Simulation summary

3R-WS2 [R3m], sheet, 5 layers; r2SCAN+rVV10 (remark: doubtful); CBM depth below vacuum: 3.96 eV
ordered In0.75Ga0.25As [P-43m], neutral In monovacancy (V_In), 32-atom cell; DFT-PBE (remark: doubtful: the moment doesn't fit the electron count, so bands are partly filled on this k-mesh); net spin magnetic moment per cell: 1.32 Bohr magnetons; maximum site-projected spin moment: 0.083 Bohr magnetons
Al2GaN3 [P3m1], (11-20) slab, 4.7 Å film; PBE+D3; CBM depth below vacuum: 3.74 eV
Si2TaTi [P-6m2], Hf dopant on a Ta site (Hf_Ta), 1 in 9; DFT (r2SCAN); unit-cell parameter a: 2.931 angstrom; cell length c: 8.305 angstrom; average distance from the dopant site to its 12 nearest neighbors: 2.843 angstrom; ΔV_atom/V_atom: 0.673 %
Li2AgSn [Fm-3m], neutral Li-on-Sn antisite, 32-atom cell; DFT-PBEsol; near-Fermi-level density of states (DOS, window half-width ≈ 0.4 eV): 0.315 states/eV per atom
ordered InP0.6As0.4 [Cm], Sn dopant on a P site (Sn_P) (site 1 of 3), 16.7% Sn; DFT-PBEsol; unit-cell parameter a: 14.18 angstrom; b: 4.206 angstrom; cell length c: 10.49 angstrom; average distance from the dopant site to its 4 nearest neighbors: 2.753 angstrom; ΔV_atom/V_atom: 3.115 %
O4SnZr [I41/amd]; LAK (remark: doubtful: it includes the strain energy of another functional's geometry); E_form: -2.67 eV/atom
Al2BInSb4 [R3m], (11-20) slab, 4.2 Å film; DFT (r2SCAN); CBM depth below vacuum: 3.74 eV